HSE06 + SOC gives holes in HgZn3S4 in Pmn21 a Seebeck coefficient at 600 K (doping 1e+18 per cm³) of 640 μV/K, a Seebeck coefficient at 600 K (doping 1e+19 per cm³) of 443 μV/K, a Seebeck coefficient at 600 K (doping 1e+20 per cm³) of 257 μV/K and a Seebeck coefficient at 600 K (doping 1e+21 per cm³) of 111 μV/K.
HSE06 + SOC gives conduction electrons in Bi1 P1 Sn1 Sr2 in P2_1/m a Seebeck coefficient at 600 K (doping 1e+18 per cm³) of -353 μV/K, a Seebeck coefficient at 600 K (doping 1e+19 per cm³) of -205 μV/K and a Seebeck coefficient at 600 K (doping 1e+20 per cm³) of -77 μV/K.
HSE06 + SOC gives positive charge carriers (holes) in Ag1 S3 Ta1 in Cmcm a Seebeck coefficient at 600 K (doping 1e+18 per cm³) of 336 μV/K, a Seebeck coefficient at 600 K (doping 1e+19 per cm³) of 310 μV/K and a Seebeck coefficient at 600 K (doping 1e+20 per cm³) of 135 μV/K.
r2SCAN + SOC gives holes in TaS3 in P21/m (remark: The undoped crystal's own electrons and holes change the coefficient by 10 μV/K or more up to 10¹⁹ per cm³ at 300 K, up to 10²⁰ at 600 K and up to 10²⁰ at 900 K, and the second set's often at heavier doping and lower temperature too. Those values, of which some even have their sign reversed, hang on the gap, and on giving electrons and holes the same relaxation time. r2SCAN usually makes a gap too narrow. HSE06 gives these bands a gap of 0.49 eV) a Seebeck coefficient at 600 K (doping 1e+18 per cm³) of -2 μV/K, a Seebeck coefficient at 600 K (doping 1e+19 per cm³) of 36 μV/K, a Seebeck coefficient at 600 K (doping 1e+20 per cm³) of 219 μV/K and a Seebeck coefficient at 600 K (doping 1e+21 per cm³) of 105 μV/K.
r2SCAN + SOC predicts that positive charge carriers (holes) in Ca2 O4 Pt1 in Pbam (remark: The undoped crystal's own electrons and holes change the coefficient by 10 μV/K or more up to 10¹⁸ per cm³ at 900 K, and the second set's often at heavier doping and lower temperature too. Those values hang on the gap, and on giving electrons and holes the same relaxation time. r2SCAN usually makes a gap too narrow. HSE06 gives these bands a gap of 2.85 eV) has a Seebeck coefficient at 600 K (doping 1e+18 per cm³) of 743 μV/K, a Seebeck coefficient at 600 K (doping 1e+19 per cm³) of 545 μV/K, a Seebeck coefficient at 600 K (doping 1e+20 per cm³) of 348 μV/K and a Seebeck coefficient at 600 K (doping 1e+21 per cm³) of 160 μV/K.
HSE06 + SOC predicts that positive charge carriers (holes) in ordered W0.5Mo0.5S2 in P-6m2 has a Seebeck coefficient at 600 K (doping 1e+18 per cm³) of 533 μV/K, a Seebeck coefficient at 600 K (doping 1e+19 per cm³) of 336 μV/K, a Seebeck coefficient at 600 K (doping 1e+20 per cm³) of 153 μV/K and a Seebeck coefficient at 600 K (doping 1e+21 per cm³) of 57 μV/K.
hybrid DFT (HSE06) predicts that conduction electrons in Er1 O4 V1 in I4_1/amd has a Seebeck coefficient at 600 K (doping 1e+18 per cm³) of -600 μV/K, a Seebeck coefficient at 600 K (doping 1e+19 per cm³) of -402 μV/K, a Seebeck coefficient at 600 K (doping 1e+20 per cm³) of -212 μV/K and a Seebeck coefficient at 600 K (doping 1e+21 per cm³) of -70 μV/K.
r2SCAN + SOC predicts that holes in CaNb2O6 in Pbam has a Seebeck coefficient at 600 K (doping 1e+18 per cm³) of 746 μV/K, a Seebeck coefficient at 600 K (doping 1e+19 per cm³) of 548 μV/K, a Seebeck coefficient at 600 K (doping 1e+20 per cm³) of 351 μV/K and a Seebeck coefficient at 600 K (doping 1e+21 per cm³) of 164 μV/K.